First-principles data

Ta6CN2 (P-31m) by SevenNet-0 (machine-learned potential) => compression modulus 274 GPa